Simulation summary

* tetragonal GaNi7P2 (space group I4/mmm), (100) surface, 5.4 Å slab: optPBE-vdW work function 4.8 eV
* IrCoGe4 (space group P4/mmm), (101) surface, 13.3 Å film: OFR2 work function 4.7 eV
* Nb2W6Mo3 (space group C2/m), (110) surface, 4.4 Å film: DFT-PBEsol work function 4.4 eV
* BaCaAg2Zn2 (space group P-3m1), (11-20) surface, 9.3 Å film: r2SCAN+SOC work function 3.0 eV